DFT results

optB86b-vdW predicts that BaPtGaSn₂ in I4mm has a formation energy per atom of -0.74 eV/atom. OFR2 predicts that Co₃Al₂B₂ in Cmmm (remark: doubtful: it includes the strain energy of another functional's geometry) has a formation energy per atom of -0.41 eV/atom. r²SCAN predicts that Zr2PtH2 in I4/mmm has a formation energy per atom of -0.77 eV/atom. PBEsol predicts that Mn₃Co₄Si in I4/mmm has a formation energy per atom of -0.22 eV/atom. r²SCAN predicts that SnPb₃SSe₃ in R3m has a formation energy per atom of -0.61 eV/atom. HSE06 gives Cu₄Zn₂SiGeSe₅S₃ in P1 a formation energy per atom of -0.57 eV/atom. OFR2 predicts that Pd₂GeSi in Pmc2₁ has a formation energy per atom of -0.47 eV/atom. PBEsol gives AgIn4AlTe8 in P-42m a formation energy per atom of -0.27 eV/atom. HSE06 gives Zr2TiC3 in Immm (remark: doubtful: it includes the strain energy of another functional's geometry) a formation energy per atom of -0.94 eV/atom. r2SCAN+rVV10 gives CaZnO2 in P-4m2 a formation energy per atom of -2.32 eV/atom. HSE06 predicts that Cd₄BeS₄Se in R3m has a formation energy per atom of -0.75 eV/atom. r2SCAN+rVV10 predicts that YCo₂Ni₂Sn in Cmmm has a formation energy per atom of -0.22 eV/atom.